compound, symmetry, system, theory, remark, result
C10H12O8, P-1, at 4.5 GPa, HSE06+D3(BJ), -, calculated bandgap 4.5 eV
HfZrIr2Co2In2, P-4m2, -, DFT-r2SCAN, -, magnetic moment per atom 0.3 μB/atom
Ba2Ni4In3Ga, P-4m2, -, PET-OMat-S (machine-learned potential), without LO-TO splitting, highest Γ-point phonon frequency 191 cm⁻¹
MgSnSeTe, P6_3mc, -, HLE17, -, hole eff. mass (directional harmonic avg.) 0.599 m_0